Simulation summary

Y2Sc2In3N7 (space group Imm2) / PET-OMat-S (machine-learned potential) / bulk modulus 161 GPa
Al3GaAs2Sb2 (space group Pm) / DFT (PBEsol) / bulk modulus 61 GPa